[r²SCAN+rVV10] CuFeVSe4 (Imma): largest site-resolved magnetic moment = 2.65 Bohr magnetons, magnetization = 0.35 T, magnitude of the spin polarisation P at the Fermi energy = 78 %, energy of the lowest non-ferromagnetic order relative to the ferromagnetic state = 10 meV per magnetic atom
[r2SCAN] Pd2InSb (Pmn21): net spin moment = 0.00 μB per atom
[r2SCAN] monoclinic Co6BeSi12 (No. 12): calculated electronic band gap = 0.00 eV
[r²SCAN+U] trigonal La8Cu8MnO17 (No. 156): spin-spiral stabilization energy relative to the most stable collinear configuration = 2.1 meV per magnetic atom, spin rotation per unit length along the spiral propagation direction = 628 ° per nm, spin-spiral period length 2π/q = 6 Å, angle away from parallel or antiparallel alignment for the spiral's nearest rotating spins = 60 °
[HSE06] orthorhombic As2TeS2 (No. 36): calculated electronic band gap = 1.66 eV
[HSE06] Cu2O(NO3)F (Fdd2): mean altermagnetic spin-splitting energy calculated with the HSE06 hybrid functional = 0.089 eV
[r²SCAN+rVV10] monoclinic YMoSbO7 (No. 14): E_form = -2.44 eV atom⁻¹
[r2SCAN] InAl3N4 (I-42m): net spin moment = 0.00 μB per atom
[PBEsol] tetragonal AlNb2O6 (No. 136): E_form = -2.77 eV atom⁻¹
[r²SCAN+rVV10] NiS2 (P21/c): E_form = -0.35 eV atom⁻¹; vs observed: NiS2 (phase not stated): formation enthalpy = -140 kJ/mol, or -0.49 eV/atom (298 K, from rhombic sulfur)
[r2SCAN] LaCoHf2N4 (P2/c): net spin moment = 0.00 μB per atom
[r²SCAN+rVV10] ZnSn2Sb2 (Cmc21): ρ = 5.71 g/cc, energy relative to competing phases = 19 meV/atom, crystal binding energy relative to isolated atoms = 2.89 eV atom⁻¹, density of states at the Fermi level = 0.01 per eV per atom
[r2SCAN] BaSrHf2N4 (P4/nmm): calculated smallest direct gap = 1.79 eV
[r2SCAN] monoclinic La4SbO4I (No. 12): net spin moment = 0.00 μB per atom
[r2SCAN] CrNb12O8 (P4/mmm): ρ = 7.41 g/cc, crystal binding energy relative to isolated atoms = 6.50 eV atom⁻¹, density of states at the Fermi level = 0.471 per eV per atom
[diffusion Monte Carlo on cohesion (with LDA's fixed nodes)] chalcopyrite BeCN2 (No. 122): cohesive energy E_coh from diffusion quantum Monte Carlo = 5.63 eV atom⁻¹